r2SCAN predicts that calcium replacing silicon (Ca_Si) in tetragonal ordered Ge0.25Si0.75 [P-4m2, tetragonal] (an ordered alloy, on the 2g site with 2 Si + 2 Ge neighbours at a mean 2.38 Å) (remark: this charge state isn't settled; may be far off, from a poor partition) has a Bader charge of the Ca atom in charge state 0 of 1.37 e. B2GP-PLYP-D3(BJ)//ωB97X-D3(BJ) gives Cl atom loss on electron ionization of gas-phase MoCl5(SH) (giving the loosely bound complex MoCl4(SH)⁺ and 2e⁻) (remark: not checked against measurements) a 0 K thermochemical limit for the reaction of 9.15 eV.